Simulation summary

Tl₄MnBiF₉ [Pmc2₁] by DFT (r2SCAN) -> net magnetic moment 0.33 μB/atom